DFT results

Crystal  Symmetry  Case  Method  Remark  Energy of formation [eV]
hafnium indium carbide MAX phase  -  neutral vacant C site, 32-atom cell, from the pure elements  DFT (r2SCAN)  -  3.9
InAg5F8  C2/m, no. 12  neutral Ag interstitial, 28-atom cell, from the pure elements  AM05  doubtful: the cells may differ in a second way, such as a distortion that only some of them made, so their differences needn't come from the stated change  0.4